* monoclinic HfO$_{2}$ (P2$_{1}$/c), H$_\text{i}$–N$_\text{O}$ center, on the O site with 4 Hf neighbours at a mean 2.20 Å, net spin 1 μB at charge -1 and 0 μB at charge -2, in a metastable form at charge -1: DD-r2SCAN (remark: one charge is never the lowest (negative U); the pair isn't bound at some charges; such values missed their lab check) emission FWHM at 0 K for electron capture in charge state -1 0.61 eV